Crystal & Case & Functional & Remark & Activation barrier [eV] & Reverse barrier (from the adsorbed products) [eV] \\
\hline
otherwise clean Ge(111)-2×2 with adatoms & reaction F* + H* → HF(g) (recombinative desorption) at an adatom and the nearest rest atom (Ge-F and Ge-H), 1.66 nm² cell & rev-vdW-DF2//r2SCAN+rVV10 & r2SCAN+rVV10 missed its lab check on barriers & 1.11 & 0.50 \\